Simulation summary

[r2SCAN+rVV10] β-Si3N4(0001) slab capped with 6.0 NH2/nm² and 6.0 NH/nm², etch step (*N)2(*NH)SiBr + HF(g) → (*N)2(*NH)SiF + HBr(g) (HF replacing Br), simulation cell of 1.50 nm²: Si-F distance at the transition state (a bond that the reaction forms) = 2.73 Å, Br-H distance at the transition state (a bond that the reaction forms) = 1.97 Å, F-H distance at the transition state (a bond that the reaction breaks) = 0.98 Å, Si-Br distance at the transition state (a bond that the reaction breaks) = 3.88 Å
[transition-state theory on optB88-vdW//r2SCAN+rVV10] amorphous SiO2 surface bearing 4.1 OH groups per nm², tetrakis(dimethylamido)titanium adsorbed on a full inhibitor layer of bis(dimethylamino)dimethylsilane (bound by SiMe2(NMe2)2 + H* → SiC4H12N* + C2H7N; 2.1 per nm²), A = 1.45 nm² per cell (remark: not checked against measurements; one patch of a glass that a learned potential made; the slab has a lower form; with estimated vibrations): log10 of the rate constant of molecular desorption in s⁻¹ (150 °C) = 8.6, log10 of the rate constant of molecular desorption in s⁻¹ (250 °C) = 10.6, log10 of the rate constant of molecular desorption in s⁻¹ (350 °C) = 11.9
[B2GP-PLYP-D3(BJ)//ωB97X-D3(BJ)] gas-phase dissociative electron attachment e⁻ + HfCl3(NHtBu) → HfCl3 + NHtBu⁻ (remark: not checked against measurements): thermochemical threshold energy at 0 K = 3.93 eV
[ωB97M-V//ωB97X-D3(BJ)] gaseous Sn(NMe2)2, name: bis(dimethylamido)tin: Sn 5p share of the extra electron's orbital in the relaxed anion = 87 %, N 2p share of the extra electron's orbital in the relaxed anion = 7 %, root-mean-square radius of the extra electron's orbital in the relaxed anion = 2.4 Å
[HSE06 on r2SCAN geometries] a-InGaZnO (In:Ga:Zn = 1:3:2), Zn atom (bonded to 4 O; 2.45 Å from the defect) at interstitial H (charge +1; as a hydroxyl; nearest metals Ga at 2.4 Å, Zn at 2.5 Å, Ga at 2.9 Å, In at 3.0 Å and In at 3.0 Å) (remark: such values missed their lab check; a learned potential made the glass; the sign means little, as η is near 1): quadrupole coupling C_Q of ⁶⁷Zn = -10.4 MHz
[PBE0-D3(BJ)] the gas-phase reaction GaEt → Ga + Et (remark: not checked against measurements): bond dissociation enthalpy at 298 K = 227.3 kJ/mol, reaction entropy at 298 K and 1 bar = 125 J/(mol K)
[PBEsol + Kubo-Greenwood] trimolybdenum silicide [Pm-3n], random distribution of molybdenum vacancies, c = 6.2/100 per lattice site, or 8% relative to Mo sites only, static ions, directional average (remark: not checked against measurements): residual resistivity = 104 μΩ cm, residual resistivity per defect concentration = 17 μΩ cm per % of sites
[one-shot HSE06 on r2SCAN+rVV10 orbitals and geometries] 6-cation-layer free-standing (10-10) slab of hexagonal wurtzite GaN (P63mc), 2×1 slab model with a 33 Å² cross section, 3 HF added to each of its two faces (remark: not checked against measurements): surface energy (mean of both faces, relative to the crystal and free HF at 0 K) = -0.94 J/m², energy relative to the bulk wurtzite (P63mc) phase and free HF at 0 K = -161.4 meV per cation, energy change from the bare film (per HF taken up, negative if favorable) = -1.877 eV